rigid-ion Morse (force field) run on orthorhombic perovskite BaTiO3, +2.25% shear, axes [100] and [001] (remark: doubtful) finished: ΔE vs. the undeformed cell = 2.644 meV per atom, shear stress τ = 2.937 GPa
SevenNet-l3i5+D3(BJ) (machine-learned potential) run on γ-GaSe, uniaxially strained by +2% along [1-100] finished: ΔE vs. the undeformed cell = 2.035 meV per atom, stress along the uniaxial loading direction (positive for tension) = 1.327 GPa
PET-OMAD-S (machine-learned potential) run on Cs3K2AuSb2 in R-3m, #166, ε_biax = +2.4% in the (0001) plane finished: ΔE vs. the undeformed cell = 5.293 meV per atom, mean in-plane stress σ_∥ (positive = tensile) = 0.852 GPa
DFT-PBEsol run on In2Ga2As3Sb in P3m1, #156, ε_biax = +0.5% in the (0001) plane finished: ΔE vs. the undeformed cell = 0.489 meV per atom, mean in-plane stress σ_∥ (positive = tensile) = 0.573 GPa
DFT-r2SCAN run on Ba2InO3Br in P4/nmm, +2% biaxial strain in the (001) plane finished: ΔE vs. the undeformed cell = 7.139 meV per atom, mean in-plane stress σ_∥ (positive = tensile) = 2.760 GPa
DFT-r2SCAN run on ordered Al0.5In0.5O in I4mm, #107, uniaxially strained by +2% along [110] finished: ΔE vs. the undeformed cell = 5.093 meV per atom, stress along the uniaxial loading direction (positive for tension) = 5.394 GPa
r²SCAN+D3(BJ) run on InGaO3 in Cmc2_1, #36, [100] axis strained by +1.5%, remaining dimensions unchanged finished: ΔE vs. the undeformed cell = 2.250 meV per atom, stress along the uniaxial loading direction (positive for tension) = 3.864 GPa
GFN1-xTB (tight binding) run on In2Al2P3As in R3m, #160, +3% (0001) biaxial strain, out-of-plane dimension fixed finished: ΔE vs. the undeformed cell = 18.27 meV per atom, mean in-plane stress σ_∥ (positive = tensile) = 3.807 GPa
PET-OMat-S+D3(BJ) (machine-learned potential) run on Al3PAsSb in Cm, #8, +4.5% shear, axes [010] and [001] finished: ΔE vs. the undeformed cell = 5.795 meV per atom, shear stress τ = 1.736 GPa
PET-OMat-S (machine-learned potential) run on wurtzite ZnO, [11-20] axis strained by +2%, remaining dimensions unchanged finished: ΔE vs. the undeformed cell = 2.863 meV per atom, stress along the uniaxial loading direction (positive for tension) = 3.704 GPa
PET-OMat-S (machine-learned potential) run on ordered Ba0.8Ca0.2Te in I4/mmm, #139, ε_biax = +1.6% in the (110) plane finished: ΔE vs. the undeformed cell = 4.721 meV per atom, mean in-plane stress σ_∥ (positive = tensile) = 1.066 GPa
optB86b-vdW run on YRu2GeSi in I4mm, #107, ε_biax = +3% in the (001) plane finished: ΔE vs. the undeformed cell = 24.77 meV per atom, mean in-plane stress σ_∥ (positive = tensile) = 7.717 GPa
DFT-PBEsol run on Si2CSn in Fmm2, #42, ε_biax = +3.6% in the (001) plane finished: ΔE vs. the undeformed cell = 27.16 meV per atom, mean in-plane stress σ_∥ (positive = tensile) = 6.321 GPa
Stillinger-Weber (force field) run on ordered ZnS0.5Te0.5 in P3m1, #156, +2.4% (11-20) biaxial strain, out-of-plane dimension fixed finished: ΔE vs. the undeformed cell = 16.52 meV per atom, mean in-plane stress σ_∥ (positive = tensile) = 4.199 GPa
PET-OMAD-S+D3(BJ) (machine-learned potential) run on Hf2GeN4 in I-42d, #122, uniaxially strained by +1.2% along [001] finished: ΔE vs. the undeformed cell = 1.298 meV per atom, stress along the uniaxial loading direction (positive for tension) = 2.838 GPa
SevenNet-0 (machine-learned potential) run on TiNi2 in Cmcm, #63, [010] axis strained by +2%, remaining dimensions unchanged finished: ΔE vs. the undeformed cell = 3.939 meV per atom, stress along the uniaxial loading direction (positive for tension) = 4.971 GPa
r²SCAN+D3(BJ) run on ScI3 in R-3, #148, +3% (0001) biaxial strain, out-of-plane dimension fixed finished: ΔE vs. the undeformed cell = 8.568 meV per atom, mean in-plane stress σ_∥ (positive = tensile) = 1.115 GPa
DFT-r2SCAN run on MgHg2ZnSe4 in R3m, +0.8% uniaxial strain along [0001] finished: ΔE vs. the undeformed cell = 0.356 meV per atom, stress along the uniaxial loading direction (positive for tension) = 0.533 GPa
SG4 run on B1 AlN, ε_biax = -2% in the (110) plane finished: ΔE vs. the undeformed cell = 14.94 meV per atom, mean in-plane stress σ_∥ (positive = tensile) = -14.83 GPa
Stillinger-Weber (force field) run on Zn2TeSe in Cm, +0.8% biaxial strain in the (001) plane finished: ΔE vs. the undeformed cell = 0.417 meV per atom, mean in-plane stress σ_∥ (positive = tensile) = 0.254 GPa
PET-OMat-S (machine-learned potential) run on Ba2Sb in I4/mmm, #139, uniaxially strained by -1% along [110] finished: ΔE vs. the undeformed cell = 0.496 meV per atom, stress along the uniaxial loading direction (positive for tension) = -0.368 GPa
DFT-HSE06 run on In3Ga2As4Sb in R3m, +1% biaxial strain in the (0001) plane finished: ΔE vs. the undeformed cell = 2.026 meV per atom, mean in-plane stress σ_∥ (positive = tensile) = 1.155 GPa
PET-OMAD-S (machine-learned potential) run on rhombohedral Al4C3, ε_biax = -1% in the (10-10) plane finished: ΔE vs. the undeformed cell = 2.385 meV per atom, mean in-plane stress σ_∥ (positive = tensile) = -3.376 GPa
DFT-PBEsol run on HgTe in P3_221, #154, ε_biax = -1% in the (11-20) plane finished: ΔE vs. the undeformed cell = 1.129 meV per atom, mean in-plane stress σ_∥ (positive = tensile) = -0.613 GPa
MACE-MPA-0+D3(BJ) (machine-learned potential) run on AgNCO in Cmcm, #63, ε_biax = -0.8% in the (010) plane finished: ΔE vs. the undeformed cell = 0.201 meV per atom, mean in-plane stress σ_∥ (positive = tensile) = -0.268 GPa
DFT-PBEsol run on AlSiCN in P3m1, +2.4% biaxial strain in the (0001) plane finished: ΔE vs. the undeformed cell = 18.56 meV per atom, mean in-plane stress σ_∥ (positive = tensile) = 11.48 GPa
MS0 run on InGaPSb in Pmm2, #25, ε_biax = +2% in the (100) plane finished: ΔE vs. the undeformed cell = 8.594 meV per atom, mean in-plane stress σ_∥ (positive = tensile) = 2.485 GPa
optB88-vdW run on RbAg2AuS2 in C2/m, #12, ε_biax = -1.6% in the (010) plane (remark: doubtful: it relaxed to a cell whose proportions differ from the given one's by over 8%) finished: ΔE vs. the undeformed cell = 1.269 meV per atom, mean in-plane stress σ_∥ (positive = tensile) = -0.458 GPa
EAM (force field) run on TiPd7 in Fm-3m, #225, ε_biax = +3% in the (001) plane finished: ΔE vs. the undeformed cell = 6.950 meV per atom, mean in-plane stress σ_∥ (positive = tensile) = 2.059 GPa
SevenNet-0 (machine-learned potential) run on Cd2Sc3InO8 in R-3m, -3.6% biaxial strain in the (0001) plane, other dimensions held finished: ΔE vs. the undeformed cell = 35.58 meV per atom, mean in-plane stress σ_∥ (positive = tensile) = -12.36 GPa
GFN1-xTB (tight binding) run on Ga2Al2PAs3 in Fmm2, #42, ε_biax = -1.5% in the (001) plane finished: ΔE vs. the undeformed cell = 2.925 meV per atom, mean in-plane stress σ_∥ (positive = tensile) = -1.421 GPa
MACE-MPA-0 (machine-learned potential) run on delafossite CuInO2 in R-3m, -1.5% uniaxial strain along [11-20] finished: ΔE vs. the undeformed cell = 1.112 meV per atom, stress along the uniaxial loading direction (positive for tension) = -1.660 GPa